Calculated properties

amorphous InGaZnO4 (a-InGaZnO4), O atom (bonded to 1 In, 2 Ga and 1 Zn; 3.20 Å from the defect) at an O vacancy (charge +2; the missing O was bonded to 1 In, 1 Ga and 1 Zn; nearest metals Ga at 2.3 Å, In at 2.5 Å, Zn at 2.7 Å, Ga at 2.7 Å and Ga at 3.2 Å) by HSE06 on r²SCAN geometries (remark: such values missed their lab check; a learned potential made the glass) → ¹⁷O quadrupole coupling constant (C_Q) 1.44 MHz